Simulation summary

formula  space group  theory  bulk modulus [GPa]
Mg2TiGeO6  R3  SevenNet-0 (machine-learned potential)  160